Simulation summary

formula; space group; theory; calculated gap between filled and empty levels [eV]; largest spin moment on one atom [μB]
Cu2MoO5; C2/m, #12; HSEsol; 2.697; 0.755